Calculated properties

formula	system	functional	remark	result
the reaction AlH(hfac)* → Al(hfac)* + H* on Cu(111)	hfac: hexafluoroacetylacetonate	rev-vdW-DF2	this method puts whole depositions too far uphill	reaction energy (each species adsorbed separately) -0.07 eV
splitting of chemisorbed Al(CH2CHCH2)Cl2 into adsorbed Al(CH2CHCH2)Cl and a chlorine adatom on Al-terminated NiAl(100)	-	rev-vdW-DF2	this method puts whole depositions too far uphill	reaction energy (each species adsorbed separately) -0.16 eV
cyclo[C(CH2O)CHCHCHCH]* → cyclo[C(CH2)CHCHCHCH]* + O* on Rh(100)	-	rev-vdW-DF2	not checked against measurements	reaction energy (each species adsorbed separately) -0.32 eV
reaction ZrCp2Cl2* + H* → ZrCp2Cl* + HCl* on Si-terminated ZrSi2(021) (axes c < a < b)	-	r2SCAN+rVV10//rev-vdW-DF2	this method puts whole depositions too far uphill	reaction energy (each species adsorbed separately) 1.76 eV
surface reaction Al(Me-amd)(C2H5)2* ⟶ Al(C2H5)2* + Me-amd* on an Al-terminated Ni2Al3(10-11) slab	Me-amd: N,N'-dimethylacetamidinate	RPBE//rev-vdW-DF2	this method puts whole depositions too far uphill	reaction energy (each species adsorbed separately) -0.68 eV
CHCO(a) → CH(a) + CO(a), RuAl(110), Al/Ru termination	-	optB88-vdW//rev-vdW-DF2	not checked against measurements	reaction energy (each species adsorbed separately) -1.24 eV
otherwise clean Si0.5Ge0.5(001)-(2×1) strained to the Si lattice constant (−2.0%)	reaction CH2* → CH* + H* (decomposition of an adsorbed fragment; the group's H moves to a surface Ge atom that is bonded to its site) bridging neighbouring atoms of two dimers in one row (Si and Si), 2.36 nm² surface cell	RPBE//r2SCAN+rVV10	not checked against measurements; a state with two lone dangling bonds may have a lower, spin-polarized form; may include a dimer's change of tilt; one random arrangement of the alloy; other bonds change too; the path was followed in a higher electronic state	reaction energy 0.95 eV
amorphous SiO2 surface bearing 4.1 OH groups per nm²	reaction O-H* + O-Cu(hfac)* → (O)2Cu* + Hhfac (later ligand exchange; following O-H* + Cu(hfac)2 → O-Cu(hfac)* + Hhfac; the grafted Cu is bonded to one O and one OH of the surface), 1.45 nm² surface cell	r2SCAN+rVV10	not checked against measurements; may be largely strain; one patch of a glass that a learned potential made	reaction energy (to the separated products) 1.95 eV; reaction energy (to the adsorbed products, before desorption) 0.97 eV; desorption energy of the gaseous product 0.98 eV